Simulation summary

W(001)/o-Hf0.5Zr0.5O2/W(001) heterostructure with excess O at an areal density of 6.0 nm⁻², W atom (bonded to 2 O at 2.05 to 2.07 Å and 6 W at 2.69 to 3.23 Å; bonded to the added O; in the electrode's outer plane that the polarization points towards) at interstitial O (1.9 Å into the orthorhombic Hf0.5Zr0.5O2 from the electrode's outer plane that the polarization points towards) in a stack | DFT (r2SCAN) (remark: one small model of the interface; the stack has a lower, rebuilt form; includes a wider rearrangement of the stack) | Bader charge of W (ground state) 0.83 e
tungstenite (tungsten disulphide) in P63/mmc, nearest-neighbor V_S–Ta_W pair, 2H polytype, at the measured lattice, charge -1 | DFT (r2SCAN) | Bader charge of W (mean over 2 atoms 2.5 Å from the defect's centre) 1.08 e | Bader charge of S (mean over 2 atoms 2.5 Å from the defect's centre) -0.77 e | Bader charge of S (one atom 2.6 Å from the defect's centre) -0.76 e | Bader charge of S (mean over 2 atoms 3.3 Å from the defect's centre) -0.72 e | Bader charge of W (mean over 2 atoms 3.4 Å from the defect's centre) 1.32 e | Bader charge of S (mean over 2 atoms 3.4 Å from the defect's centre) -0.74 e
pristine InAs(110), W atom (in F5W; bonded to 5 F, and to As of the surface) of the adsorbed product of the step WF6 → WF5* + F*, coverage 0.64 per nm² | r2SCAN on r2SCAN+rVV10 geometries (remark: the product may have lower forms) | Bader charge of W (ground state) 2.93 e
bare Cu(111), W atom (in ClO2W; bonded to 2 O and Cl, and to Cu of the surface) of reacted WO2Cl2 (split into ClO2W (on Cu) and Cl (on Cu)), coverage 1.14 per nm² | r2SCAN on r2SCAN+rVV10 geometries (remark: other products may be lower) | Bader charge of W (ground state) 2.05 e | Bader charge of W (with the core hole, counting its charge) 1.63 e | adsorbate's gain of Bader electrons with the core hole (which overstates the charge transfer) 1.15
an extra W atom in amorphous Ta3N5, charge +4, mean over cells' lowest sites | DFT (r2SCAN) (remark: a learned potential made the glass; charge or spin leaves the guest in some cells; an electronic state is unsure) | Bader charge of W 2.40 e | net spin moment 0.0 μB
α-cristobalite SiO2(101) surface with 4.9 single silanol groups per nm², W atom (in C10H24N3O3W; bonded to 3 N, and to O of the surface) of the adsorbed product of the step O-W(NtBu)2(NMe2)* + O3 → O-W(NtBu)2(NMeCH2-OOOH)* (earlier: W(NtBu)2(NMe2)2 binds at O-H and loses NMe2 as HNMe2), coverage 0.61 per nm² | r2SCAN on r2SCAN+rVV10 geometries (remark: the product may have lower forms) | Bader charge of W (ground state) 2.50 e | Bader charge of W (with the core hole, counting its charge) 2.26 e | adsorbate's gain of Bader electrons with the core hole (which overstates the charge transfer) 0.22
hydroxylated monoclinic HfO2(-111), with 2.3 terminal OH and 2.3 bridging OH per nm², W atom (in C8H19N2OW; bonded to 2 N and O, and to 2 O of the surface) of the adsorbed product of the step O-W(NtBu)2(NMe2)* + H2O → O-W(NtBu)2(OH)* + HNMe2 (earlier: W(NtBu)2(NMe2)2 binds at O-H and loses NMe2 as HNMe2), coverage 0.76 per nm² | r2SCAN on r2SCAN+rVV10 geometries (remark: the product may have lower forms) | Bader charge of W (ground state) 2.62 e | Bader charge of W (with the core hole, counting its charge) 2.38 e | adsorbate's gain of Bader electrons with the core hole (which overstates the charge transfer) 0.41